{"formula": "columnar-ordered La-substituted wurtzite AlN (La on 25% of cation sites, filled columns parallel to the c axis)", "case": "fully relaxed Al36La12N48 supercell", "xc": "r2SCAN+rVV10", "mean Z*⊥(Al), perpendicular to c [e]": 2.66, "mean Z*∥(Al), parallel to c [e]": 2.57, "mean Z*⊥(La), perpendicular to c [e]": 3.91, "mean Z*∥(La), parallel to c [e]": 3.91, "mean Z*⊥(N), perpendicular to c [e]": -2.97, "mean Z*∥(N), parallel to c [e]": -2.91}
{"formula": "CH2C* dissociation to CHC* + H* over the Ru/Si-terminated CsCl-type RuSi(110) slab", "xc": "rev-vdW-DF2", "remark": "not checked against measurements", "reaction energy relative to isolated adsorbed species, without coadsorbate interactions [eV]": 0.85}
{"formula": "Al0.67Sc0.33N (wurtzite), Zn content 4.17% and Hf content 4.17% of cation sites", "case": "fully relaxed, single Al28Sc16Hf2Zn2N48 SQS", "xc": "r2SCAN+rVV10", "κ⊥ (static, perpendicular to c, fixed strain)": 9.74, "static dielectric constant along c at fixed strain": 13.86}
{"formula": "rutile TiO2 with 2 Al for Ti and 1 O vacancy in 8 formula units", "case": "lowest arrangement found, (101) film strained 50% of the way to the lattice of RuO2, space group P1", "xc": "r2SCAN+rVV10", "remark": "not checked against measurements", "average length of the bonds to aluminum [angstrom]": 1.872, "shortest Al–X bond (X = any bonded atom) [angstrom]": 1.781, "effective coordination number (ECN) of aluminum": 5.4, "max. Al displacement from ideal site [angstrom]": 0.29, "average length of the bonds to titanium [angstrom]": 1.926, "shortest Ti–X bond (X = any bonded atom) [angstrom]": 1.751}
{"formula": "fivefold-coordinated site on ScF3(100)", "case": "reaction Sc* + 3 F* + 2 Sn(acac)2(g) → Sc vacancy + ScF(acac)2(g) + 2 SnF(acac)(g) at a top Sc atom (originally bonded to 5 F), cell area 1.62 nm²", "xc": "HSE06-D3(BJ)//r2SCAN+rVV10", "remark": "r2SCAN+rVV10 missed its lab check on which materials etch; the vacancy's form may be peculiar to r2SCAN+rVV10", "overall reaction energy per removed atom [eV]": 4.14}
{"formula": "gas-phase reaction [In(OMe)3]2 → 2 In(OMe)3", "xc": "r2SCAN-D4//PBE0-D3(BJ)", "remark": "not checked against measurements", "enthalpy of dissociation at 298 K [kJ mol⁻¹]": 222.0}
{"formula": "pristine W(110)", "case": "HfCl4 adsorbed on a full inhibitor layer of dichlorodimethylsilane (bound by SiMe2Cl2 → SiC2H6* + 2 Cl*; 2.0 per nm²), less one molecule per cell,, supercell area of 1.48 nm²", "xc": "rev-vdW-DF2//r2SCAN+rVV10", "remark": "not checked against measurements; the inhibitors move aside, over an unknown barrier", "molecular ΔE_ads (negative for binding) [eV]": -2.61}
{"formula": "amorphous Al2O3 between TiN(001) electrodes with 5.2 more O per nm²", "case": "O atom (bonded to 3 Al at 1.77 to 1.90 Å; 2.4 Å from the defect's centre; 4.1 Å into the amorphous Al2O3 from the electrode's outer plane) at an O vacancy (3.8 Å into the amorphous Al2O3 from the electrode's outer plane) in a stack", "xc": "LAK ΔSCF on r2SCAN geometries", "remark": "atoms' shifts narrowly missed their lab check; one small model of the interface; the stack has a lower, rebuilt form; the oxide's binding energies are probably too high", "O 1s core-electron binding energy (CEBE) from the Fermi level, with one-line calibration to experiment [eV]": 531.70}
{"formula": "a shorted capacitor of polar (Pca21) Hf0.5Zr0.5O2 (001) between Cu(110) electrodes", "case": "8 cation planes thick, ordered alloy, fcc Cu strained to fit the film, abrupt single-domain model, polarization counted from cubic fluorite", "xc": "PBEsol on r2SCAN+rVV10 geometries", "remark": "not checked against measurements", "Ez in the film (+z along the out-of-plane polarization) [MV/cm]": 0.6}
{"formula": "CuAl", "sg": "C2/m", "case": "Co on Al's site, the 4i Al site whose nearest neighbor is Cu at 2.43 Å, cell with β = 125°", "xc": "RPBE", "on-site magnetic moment of the Co point defect, component along the net moment of the supercell [Bohr magnetons]": 1.34}
{"formula": "gaseous IrH2F⁺", "case": "doublet, cation of: fluorodihydridoiridium", "xc": "ωB97X-D3(BJ)", "Hirshfeld partial charge on iridium [e]": 0.84, "Hirshfeld partial charge on each hydrogen atom [e]": 0.10, "Hirshfeld partial charge on fluorine [e]": -0.05, "Ir Hirshfeld spin population": 0.85, "Hirshfeld spin population ρ_spin of each H": 0.00, "F Hirshfeld spin population": 0.16}
{"formula": "low-density amorphous structure of InGaZnO4 at 5.24 grams per cubic centimetre", "case": "Zn atom (bonded to 3 O and 1 H; to 4 O without the defect; 1.71 Å from the defect) at an O vacancy holding two H (charge 0; as two H on metals; the missing O was bonded to 2 Ga and 1 Zn; nearest metals Zn at 1.7 Å, Ga at 2.0 Å, Ga at 2.7 Å, Zn at 2.8 Å and Zn at 3.5 Å)", "xc": "r2SCAN meta-GGA", "remark": "such values missed their lab check; a learned potential made the glass; includes a lasting rearrangement of the glass; the sign means little, as η is near 1", "⁶⁷Zn quadrupole coupling C_Q (eQV_zz/h) [MHz]": -13.2, "electric-field-gradient (EFG) asymmetry η": 1}
{"formula": "gaseous (tert-butylimido)tris(ethylmethylamido)tantalum (Ta(NtBu)(NEtMe)3)", "case": "C atom (bonded to 3 H and C; C-C 1.52 Å; one of 3 alike), isolated molecule", "xc": "r2SCAN ΔSCF on r2SCAN+rVV10 geometries", "remark": "its lab check passed, but lacked some of these elements", "EB(C 1s) (E_vac = 0, calibrated to one experimental line) [eV]": 290.07, "C 1s binding energy shift relative to C bonded to 4 H in gas-phase CH4 [eV]": -0.78, "initial-state component of the C 1s binding energy shift with respect to C coordinated by 4 H atoms in gaseous CH4 [eV]": 0.14, "C 1s final-state shift (screening part only) vs. C bonded to 4 H in CH4(g) [eV]": -0.92}
{"formula": "Cl-terminated Si(001)-(2×1)", "case": "reaction PH3(g) + Cl* → PH2* + HCl(g) (exchange with a surface group; the two bonds swap partners) at a surface Ge atom next to Ge, surface supercell of 2.36 nm²", "xc": "RPBE//r2SCAN+rVV10", "remark": "not checked against measurements; includes a rearrangement after desorption", "max(Ej − Ei) over all states i and later states j of the reaction path, including the desorbed state [eV]": 1.48}
{"formula": "organosilica glass (SiCOH) with Si:CH3 = 3:2 (model composition Si27C18O45H54)", "case": "one NO molecule, closest guest–host pair O···H at 2.52 Å, in one cell's bottleneck centred 1.71 Å from the nearest atom of the glass without the guest", "xc": "rev-vdW-DF2 on r2SCAN+rVV10 geometries", "remark": "not checked against measurements; the glass is a bond-switching model; the search can miss sites where the gas takes an electron or reacts; what the saddle joins is unconfirmed; the top is approximate, as no saddle converged", "permeation barrier (highest point on the lowest-barrier path through the glass, relative to the free gas) [eV]": 0.17, "percolation barrier for diffusion through the glass, measured from the deepest site [eV]": 0.43}
{"formula": "reaction Mo((CH3)3CN)2Cl2(g) + 2/3 NH3(g) → Mo(s) + 2 CH3C(CH2)CH3(g) + H2(g) + 4/3 N2(g) + 2 HCl(g)", "xc": "r2SCAN+rVV10//rev-vdW-DF2", "remark": "this method missed its lab check, putting depositions too far uphill", "ΔE_rxn (electronic) [eV]": 3.84, "free energy change of the reaction at 200 °C, 1 bar of each gas [eV]": 0.00, "free energy change of the reaction at 300 °C, 1 bar of each gas [eV]": -0.67, "free energy change of the reaction at 400 °C, 1 bar of each gas [eV]": -1.34}
{"formula": "OH-terminated amorphous SiO2 (4.1 OH nm⁻²)", "case": "reaction O-H* + Hf(NMe2)4 → O-Hf(NMe2)3* + HNMe2 (Hf(NMe2)4 = tetrakis(dimethylamido)hafnium) at a full inhibitor layer of bis(dimethylamino)dimethylsilane (bound by SiMe2(NMe2)2 + H* → SiC4H12N* + C2H7N; 2.1 per nm²), less one molecule per cell,, 1.45 nm² supercell, gas pressure 10 Pa", "xc": "transition-state theory on r2SCAN+rVV10", "remark": "not checked against measurements; from a constrained structure, not a true saddle; one patch of a glass that a learned potential made; the reference layer relaxed to a lower form; the slab has a lower form; with estimated vibrations", "log₁₀ of the net reaction rate per surface site (s⁻¹) at 150 °C, side reactions ignored": 1.2, "log₁₀ of the net reaction rate per surface site (s⁻¹) at 250 °C, side reactions ignored": -0.1, "log₁₀ of the net reaction rate per surface site (s⁻¹) at 350 °C, side reactions ignored": -0.9}
{"formula": "aqueous reaction H2O2 + H16OSi10 (SMILES O[SiH]1[SiH]2[SiH2][SiH]3[SiH2][SiH]([SiH2]2)[SiH2][SiH]1[SiH2]3) → H2O + H16O2Si10 (SMILES O[Si]1(O)[SiH]2[SiH2][SiH]3[SiH2][SiH]([SiH2]2)[SiH2][SiH]1[SiH2]3)", "case": "non-ionized species at 1 mol·L⁻¹ in pure water, solvent not modeled explicitly", "xc": "DLPNO-CCSD(T)/CBS//B3LYP-D4 plus ωB97M-V/SMD solvation", "remark": "checked against only a few measurements", "Gibbs free energy of reaction at 25 °C [kJ mol⁻¹]": -441.9}
{"formula": "*CH3C(C)CC(CH)CH2 → *CH2C(C)CC(CH)CH2 + *H over Ru(10-15)", "xc": "rev-vdW-DF2", "remark": "not checked against measurements", "reaction energy relative to isolated adsorbed species, without coadsorbate interactions [eV]": -0.38}
{"formula": "gaseous RuF2", "case": "name: ruthenium difluoride", "xc": "ωB97M-V//ωB97X-D3(BJ)", "Ru 5s AO contribution to the excess-electron MO (optimized anion) [%]": 52, "Ru 4d AO contribution to the excess-electron MO (optimized anion) [%]": 43, "√⟨r²⟩ of the excess-electron orbital at the anion's equilibrium structure [angstrom]": 1.7}
{"formula": "amorphous TiO2", "case": "one He atom, at one cell's lowest site, centred 2.41 Å from the nearest atom of the undisturbed glass, closest contact He to O 2.46 Å, at rest", "xc": "r2SCAN+rVV10", "remark": "a learned potential made the glass", "QTAIM charge of He [e]": -0.02, "max. glass-atom displacement [angstrom]": 0.06, "distortion energy of the glass matrix [eV]": 0.01}
{"formula": "bare α-MoO3(010)", "case": "ligand transfer O* + BBr3 → O-BBr2* + Br*, which hands Br to a top Mo atom (originally bonded to 6 O), 1.29 nm² cell", "xc": "HSE06-D3(BJ)//r2SCAN+rVV10", "remark": "not checked against measurements; a higher saddle may lie on the way; its electronic state is in doubt; the slab may be too thin", "forward activation barrier starting from the adsorbed reactant [eV]": 0.53, "overall barrier (largest rise from any state to a later one) [eV]": 0.53}
{"formula": "an isolated pair of neutral Co and Pt atoms", "case": "lowest electronic state found, classical scattering by the repulsive part of the potential, Co striking Pt at rest, by laboratory energy", "xc": "scalar-relativistic r2SCAN", "remark": "not checked against measurements", "elastic stopping cross section at 130 eV [eV Å²]": 193, "elastic stopping cross section at 391 eV [eV Å²]": 380, "elastic stopping cross section at 1302 eV [eV Å²]": 738, "elastic stopping cross section at 3906 eV [eV Å²]": 1250}
{"formula": "reaction MoBr4* + SiCl3* → MoBr3* + SiBrCl3* on Mo/Si-terminated tetragonal MoSi2(110)", "xc": "harmonic transition-state theory on RPBE//rev-vdW-DF2", "remark": "close to its periodic image, so may depend on the cell's size; a much lower path may exist", "log10 of the site-normalized forward rate constant in s⁻¹ at unit coverages, 200 °C": -1.1, "log10 of the site-normalized forward rate constant in s⁻¹ at unit coverages, 300 °C": 1.3, "log10 of the site-normalized forward rate constant in s⁻¹ at unit coverages, 400 °C": 3.0, "log10 of the reverse rate coefficient in s⁻¹ per surface site at 300 °C, for unit coverages of the reacting species": 6.7}
{"formula": "Zn/Si co-doped rocksalt GaN with 12.5% Zn and 12.5% Si on the cation sites", "case": "fully relaxed, single Ga36Zn6Si6N48 SQS", "xc": "DFT-LDA", "remark": "the same calculation in HSE06 missed its lab check", "calculated bandgap (counting any defect levels) [eV]": 0.35}
{"formula": "InN", "case": "Sb incorporated on the In sublattice, +2 charge state, 1 × 10²⁰ defects per cm³, excluding scattering by free carriers, isotropic average", "xc": "PBEsol (partly with r2SCAN force constants) + T-matrix and Boltzmann transport", "remark": "the same calculation in r2SCAN missed its lab check on dopants that give free carriers; the defect's scattering is probably a little low; the host's gap nearly or wholly closes in this functional", "lattice thermal conductivity at room temperature with a boundary scattering length of 20 nm [W/mK]": 10.5, "lattice thermal conductivity at room temperature with a boundary scattering length of 100 nm [W/mK]": 25.7, "lattice thermal conductivity at room temperature with a boundary scattering length of 1000 nm [W/mK]": 51.0}
{"formula": "L12 NbRh3", "case": "(110) single crystal, transport along [001], fully diffuse surface scattering (p = 0)", "xc": "r2SCAN + a Boltzmann size-effect model", "remark": "not checked against measurements; its bulk resistivity comes from a calculation that missed its lab check", "295 K resistivity of a 5 nm-thick film [μΩ-cm]": 16.5, "295 K resistivity of a 10 nm-thick film [μΩ-cm]": 12.8, "295 K resistivity of a 20 nm-thick film [μΩ-cm]": 10.7}
{"formula": "the reaction Ni(CH2CHCH2)(Cp)* → Ni(Cp)* + CH2CHCH2* on Ni/Si-terminated NiSi(111)", "xc": "optB88-vdW//rev-vdW-DF2", "remark": "this method puts whole depositions too far uphill", "reaction energy relative to isolated adsorbed species, without coadsorbate interactions [eV]": -2.53}
{"formula": "amorphous Si3N4, surface groups: 4.3 NH2/nm² + 4.3 NH/nm²", "case": "reaction [C2H3O2]* + MoO2(acac)2 → acac* + [C2H3O2]MoO2(acac) (MoO2(acac)2 = bis(acetylacetonato)dioxomolybdenum) at a full inhibitor layer of acetic acid (bound by AcOH + NH2* → C2H3O2* + NH3; 4.3 per nm²), less one molecule per cell,, supercell area of 1.16 nm²", "xc": "optB88-vdW//r2SCAN+rVV10", "remark": "not checked against measurements; its edge-sharing tetrahedra may be unusually reactive; one patch of a glass that a learned potential made; the slab has a lower form", "overall energy change of reaction from isolated reactants to isolated products [eV]": 0.53}
{"formula": "dissociative electron ionisation of an isolated SbOF3 molecule into SbF3⁺, atomic oxygen and 2 outgoing electrons", "xc": "CCSD(T)//ωB97X-D3(BJ)", "remark": "not checked against measurements", "thermodynamic threshold (T = 0 K) [eV]": 14.06}
{"formula": "layer of adsorbed H atoms on Si/Ti-terminated C54 TiSi2(131) (lattice parameters a < b < c)", "case": "A = 1.11 nm²", "xc": "r2SCAN+rVV10//rev-vdW-DF2", "remark": "not checked against measurements", "E_form per adsorbate (mean, 0.9 nm⁻², H2(g) reference) [eV]": -0.26, "E_form per adsorbate (mean, 2.7 nm⁻², H2(g) reference) [eV]": -0.26, "E_form per adsorbate (mean, 5.4 nm⁻², H2(g) reference) [eV]": -0.23, "E_form per adsorbate (mean, 8.1 nm⁻², H2(g) reference) [eV]": -0.25, "E_form per adsorbate (mean, 10.9 nm⁻², H2(g) reference) [eV]": -0.25, "E_form per adsorbate (mean, 13.6 nm⁻², H2(g) reference) [eV]": -0.23}
{"formula": "rock salt-type Al0.83Sc0.17N:Lu (12.5% of cations)", "case": "fully relaxed, single Al34Sc8Lu6N48 SQS", "xc": "DFT (PBEsol)", "remark": "the same calculation in r2SCAN+rVV10 missed its lab check", "ΔE relative to wurtzite [meV per formula unit]": 114.4}